Calculated properties

1. tetragonal Tl6SI4 in #128: hybrid DFT (HSE06) calculated widest band gap in the vicinity of the Fermi level 2.232 eV, calculated ε(lowest unoccupied) − ε(highest occupied) 2.232 eV [expt.: band gap 2.04 eV (direct)]
2. Cu2SiS3 in Cmc21, Te substituting for S (next to 3 Cu and 1 Si), 1 in 18: hybrid DFT (HSE06) calculated widest band gap in the vicinity of the Fermi level 2.260 eV, calculated ε(lowest unoccupied) − ε(highest occupied) 2.260 eV [expt.: undoped Cu2SiS3 (phase not stated): band gap 2.56 eV]
3. tetragonal CdCaK2Sb2 in #115, In at the Cd position (InCd), 1 in 4: r2SCAN+D4 calculated widest band gap in the vicinity of the Fermi level 0.763 eV, calculated ε(lowest unoccupied) − ε(highest occupied) 0.000 eV
4. orthorhombic AlBiAg2S4 in #31, P at the S position (PS) (site 1 of 3), 12.5% P: hybrid DFT (HSE06) calculated widest band gap in the vicinity of the Fermi level 1.498 eV, calculated ε(lowest unoccupied) − ε(highest occupied) 0.000 eV